At the HSE06 level, rock-salt CdS (Fm-3m) (+4.5% uniaxial strain along [001], other dimensions held) shows a calculated bandgap of 1.0 eV. In the lab, unstrained CdS (P63mc) shows a band gap of 2.42 eV (bulk).